- Al6SiGe (P-6m2), +3% uniaxial strain along [1-100], other dimensions held: PBE+D3(BJ) computed VBM–CBM gap 0.00 eV
- InAlAsSb (No. 25): PBE+D4 ΔH_f -0.16 eV atom⁻¹
- TaMoRe2 (No. 10): rev-vdW-DF2 (remark: doubtful: it includes the strain energy of another functional's geometry) ΔH_f -0.06 eV atom⁻¹
- MgSnZn2O4 (No. 111), -1.6% uniaxial strain parallel to [001]: DFT (PBE) computed direct gap E_g,dir 0.997 eV
- KNiPS4 (No. 136), +2% equibiaxial strain in (001): r2SCAN meta-GGA lattice strain perpendicular to the (001) planes -1.456 %
- RbYCdN2 (No. 46): DFT (PBEsol) mean atomic volume 23.8 A^3/atom
- SnGeO4 (No. 14): DFT (PBEsol) (remark: without LO-TO splitting) highest-frequency Γ mode without LO–TO splitting 699 cm-1
- GdFeInO4 (No. 107): DFT (PBEsol) net magnetic moment μ 1.43 μ_B/atom
- AgCu3O2 (R-3m), at 4 GPa: DFT (PBEsol) (remark: doubtful) mean clamped-ion dielectric constant 9.887, static refractive index n(0) averaged over directions 3.144
- IrRhAl2 (No. 123): r2SCAN meta-GGA mean atomic volume 13.3 A^3/atom
- ReSSe (P-6m2): PBE+D3(BJ) average DOS within approximately ±0.2 eV of the Fermi level 0.845 states/eV per atom
- CuCrO2 (No. 12): DFT (PBE) computed VBM–CBM gap 1.33 eV; vs expt.: CuCrO2 (R-3m): band gap = 3.2 eV
- WMo3N4 (P2/m): PET-OMat-S (machine-learned potential) (remark: without LO-TO splitting) highest-frequency Γ mode without LO–TO splitting 600 cm-1
- K3Cl2I (No. 187), at a pressure of 2 GPa: WC electron effective mass 0.42 mₑ
- HfTi5C3N3 (No. 6), shear strain of +1.5% between the [001] and [010] directions: DFT (PBE) average nearest-neighbor distance ⟨d_NN⟩ 2.136 angstrom, min. N–1NN distance 2.117 angstrom, longest center-to-vertex distance in the N coordination polyhedron 2.238 angstrom
- Ti3NO3 (No. 166): MACE-MPA-0 (machine-learned potential) mean atomic volume 11.0 A^3/atom
- NbSnS2 (No. 194), at a pressure of 6 GPa: r2SCAN meta-GGA (V − V_0)/V_0 -6.242 %
- PbSrHfZrO6 (No. 216): DFT-LDA ΔH_f -3.28 eV atom⁻¹
- TaNbC2 (No. 123), -0.75% uniaxial strain parallel to [110]: r2SCAN meta-GGA unit-cell parameter a 3.154 angstrom, c lattice constant 4.484 angstrom, mass density 11.09 g/cm^3, average nearest-neighbor distance ⟨d_NN⟩ 2.220 angstrom, min. C–1NN distance 2.220 angstrom, longest center-to-vertex distance in the C coordination polyhedron 2.242 angstrom
- Pt6PbSb (No. 123), +1.5% uniaxial strain parallel to [110]: DFT (PBE) avg. transverse strain ε_T -0.634 %
- zinc-blende AlAs (F-43m), +1.5% shear strain between [001] and [110]: HSE06@PBE computed VBM–CBM gap 2.08 eV; vs expt.: unstrained AlAs (F-43m): band gap = 2.17 eV (300 K, indirect)
- PbSi4 (I-4m2): MACE-MPA-0 (machine-learned potential) compression modulus 63 GPa
- Sr2TiFeO6 (No. 225): DFT (PBEsol) (remark: doubtful) modulus of rigidity (Hill average) 117.8 GPa, VRH-averaged elastic modulus E 293.5 GPa, C11 348.2 GPa, C12 114.6 GPa, C44 118.5 GPa, Poisson's ratio (Hill) 0.246
- TaNbAl6 (No. 65), -1.5% equibiaxial strain in (010): DFT (PBEsol) unit-cell parameter a 5.330 angstrom, cell parameter along the b axis 8.582 angstrom, c lattice constant 5.329 angstrom, mass density 5.937 g/cm^3, average nearest-neighbor distance ⟨d_NN⟩ 2.664 angstrom, min. Al–1NN distance 2.663 angstrom
- Ge2SSe (No. 59): DFT (PBEsol) (remark: without LO-TO splitting) highest-frequency Γ mode without LO–TO splitting 209 cm-1
- GePb3C4 (No. 160): optB88-vdW mean atomic volume 17.6 A^3/atom
- W3MoO12 (Pmm2): DFT (PBE) (remark: doubtful: the gap is so narrow that the bands may be inverted) electron effective mass 0.23 mₑ
- Heusler LiAg2In (No. 225): rSCAN ΔH_f -0.22 eV atom⁻¹
- Sn7Si5 (No. 5): DFT (PBEsol) compression modulus 57 GPa
- CsLuCl4 (No. 166): SevenNet-l3i5 (machine-learned potential) (remark: without LO-TO splitting) highest-frequency Γ mode without LO–TO splitting 264 cm-1
- CoNiSi4 (No. 166): MS2 average DOS within approximately ±0.4 eV of the Fermi level 0.200 states/eV per atom
- HfZrO4 (No. 65): LAK computed VBM–CBM gap 4.23 eV